Calculated properties

[PBEsol ΔSCF on r²SCAN geometries] 4H-carborundum, Al-F pair (Al_Si–F_C), 4H polytype, charge +2, on the C site with 4 Si at 1.89 Å and the Si site with 4 C at 1.89 to 1.90 Å, atom: Al with 3 C at 1.92 to 1.93 Å and 1 F at 2.02 Å, part of the defect (remark: such values missed their lab check, which had only other elements): Al 2p BE shift referenced to the aluminum-on-silicon defect with charge -1 = 2.19 eV
[HSE06 ΔSCF] amorphous Al2O3 on amorphous InGaZnO4, Al atom (bonded to 4 O at 1.73 to 1.79 Å; 2.3 Å from the defect's centre; 3.4 Å into the amorphous Al2O3 from the interface) at an O vacancy with added H (charge +3; 3.4 Å into the amorphous Al2O3 from the interface) in a stack (remark: atoms' shifts narrowly missed their lab check; one small model of the interface; includes a wider rearrangement of the stack; atoms move off their sites; the passivant doesn't stay bonded at the defect; the frozen core made Al's shifts 12% off in test molecules): Al 2p BE shift vs. the same atom without the defect = 0.78 eV
[PBEsol ΔSCF on HSE06 geometries] amorphous HfO2 on an amorphous Al2O3 substrate, Al atom (bonded to 3 O at 1.84 to 1.85 Å; 1.8 Å from the defect's centre; at the interface) at an O vacancy (charge 0; 0.5 Å into the amorphous HfO2 from the interface) in a stack (remark: atoms' shifts narrowly missed their lab check; one small model of the interface; the frozen core made Al's shifts 12% off in test molecules): aluminum 2p binding energy minus its average over the interior of the amorphous Al2O3 lacking the defect = -0.65 eV, Al 2p initial-state shift with respect to the average binding energy in the interior of the amorphous Al2O3 without the defect = 0.23 eV, Al 2p final-state shift, referenced to the mean peak position in the interior of the pristine amorphous Al2O3 = -0.88 eV
[r²SCAN ΔSCF] rhombohedral perovskite lanthanum aluminium oxide, N-vacancy pair (N_O–V_La), charge +2, atom: Al with 5 O at 1.77 to 1.89 Å, 2.1 Å from the defect (remark: such values missed their lab check, which had only other elements): ΔEB(Al 2p) relative to the perfect crystal = 0.30 eV, initial-state Al 2p binding-energy shift with respect to the pristine crystal = 0.31 eV, final-state term of the Al 2p CLS (referenced to the defect-free bulk) = -0.01 eV